Computed values

O vacancy close to the Al0.25Ga0.75N(0001)/Al2O3 interface, 3.9 Å from the N-face Al0.25Ga0.75N (000-1) interface (interface 2) into the amorphous Al2O3, bonded to 4 Al by DFT-HSE06 (remark: one site in one model; shallow levels aren't counted; a lower structure may be missing) → stable charge across the gap of Al0.25Ga0.75N 2 e
N dangling bond (backed by two Al and one Ga) with O in place of the N near the interface of SiO2 on the polar faces of Al0.25Ga0.75N, N-face Al0.25Ga0.75N(000-1)/SiO2, interface no. 2, 1.0 Å on the Al0.25Ga0.75N side by HISS (remark: one site in one model; shallow levels aren't counted) → stable charge across the gap of Al0.25Ga0.75N 0.00 e